First-principles data

compound & space group & system & functional & result \\
\hline
WMoN2 & P-6m2 & ε_biax = -2% in the (0001) plane & GGA-PBE & lowest zone-centre optic mode frequency (negative when imaginary) 116.6 cm-1 \\
SbB2N3 & P6_3/mcm & - & DFT-LDA & lowest zone-centre optic mode frequency (negative when imaginary) -134.8 cm-1 \\
WC-type NbN & P-6m2 & - & rev-vdW-DF2 & lowest zone-centre optic mode frequency (negative when imaginary) 512.6 cm-1 \\
InGaP2 & P3m1 & ε_biax = +4.5% in the (0001) plane & GGA-PBE & lowest zone-centre optic mode frequency (negative when imaginary) 48.63 cm-1 \\
TiSiC2 & R3m & +2% [0001] uniaxial strain, lateral dimensions fixed & PET-OMat-S (machine-learned potential) & lowest zone-centre optic mode frequency (negative when imaginary) 160.6 cm-1 \\
AgAlTe2 & Pm & - & PET-OMat-S (machine-learned potential) & lowest zone-centre optic mode frequency (negative when imaginary) 14.88 cm-1 \\
ZrGeO4 & I-4m2 & at 6 GPa & AM05 & lowest zone-centre optic mode frequency (negative when imaginary) 162.3 cm-1 \\
WMoP2As2 & Cm & - & PET-OMAD-S (machine-learned potential) & lowest zone-centre optic mode frequency (negative when imaginary) 148.3 cm-1 \\
ZnHg4S5 & I-4m2 & - & r²SCAN & lowest zone-centre optic mode frequency (negative when imaginary) 13.70 cm-1 \\
WP & P-6m2 & - & GGA-PBEsol & lowest zone-centre optic mode frequency (negative when imaginary) 404.0 cm-1 \\
wurtzite SiGe & P6_3mc & - & GGA-PBE & lowest zone-centre optic mode frequency (negative when imaginary) 67.61 cm-1 \\
BaCaO2 & R-3m & - & GGA-PBEsol & lowest zone-centre optic mode frequency (negative when imaginary) -189.4 cm-1 \\
MnFe2CoNi8 & Pmm2 & - & PET-OMat-S (machine-learned potential) & lowest zone-centre optic mode frequency (negative when imaginary) 111.3 cm-1 \\
In2AlAs3 & P3m1 & - & r²SCAN & lowest zone-centre optic mode frequency (negative when imaginary) 31.12 cm-1 \\
Zr3SiGe2O12 & P2 & - & MACE-MPA-0 (machine-learned potential) & lowest zone-centre optic mode frequency (negative when imaginary) -25.90 cm-1 \\
SnS2 & P4_2/mnm & - & GGA-PBE & lowest zone-centre optic mode frequency (negative when imaginary) -83.58 cm-1 \\
CsKHfF6 & P3m1 & - & PET-MAD-S 1.6 (machine-learned potential) & lowest zone-centre optic mode frequency (negative when imaginary) -32.41 cm-1 \\
GeSi3 & P2/m & ε_biax = +0.8% in the (001) plane & Tersoff (force field) & lowest zone-centre optic mode frequency (negative when imaginary) 131.6 cm-1 \\
Hf2Pd & I4/mmm & - & PET-OMat-S (machine-learned potential) & lowest zone-centre optic mode frequency (negative when imaginary) 101.9 cm-1 \\
Pb2SnTiO6 & P4mm & - & SevenNet-l3i5 (machine-learned potential) & lowest zone-centre optic mode frequency (negative when imaginary) 41.44 cm-1 \\
WMo & Cmmm & +1.5% biaxial strain in the (010) plane, other dimensions held & PET-OMAD-S (machine-learned potential) & lowest zone-centre optic mode frequency (negative when imaginary) 138.3 cm-1 \\
W2CoNi & Pmmm & - & PET-OMat-S (machine-learned potential) & lowest zone-centre optic mode frequency (negative when imaginary) 73.48 cm-1 \\
NaYF4 & R-3m & - & GGA-PBEsol & lowest zone-centre optic mode frequency (negative when imaginary) 104.5 cm-1; one-third of the trace of the high-frequency dielectric tensor 2.226; n∞ (orientational average) 1.492; optical birefringence (extraordinary minus ordinary) 0.007 \\
Ru3AgS3 & P6_3/m & - & PET-MAD-S 1.6 (machine-learned potential) & lowest zone-centre optic mode frequency (negative when imaginary) 51.74 cm-1 \\